Computed values

Task: estimate the HISS result for HfZr2TiC2N2 in #12 (remark: doubtful: it includes the strain energy of another functional's geometry).
Answer: energy of mixing from HfTi3C2N2 and HfZr3C2N2 in the R-3m structure 47.70 meV/atom

Q: What does HISS give for Hf2Zr5TiC4N4 in #12 (remark: doubtful: it includes the strain energy of another functional's geometry)?
A: The energy of mixing from HfTi3C2N2 and HfZr3C2N2 in the R-3m structure is 28.76 meV/atom.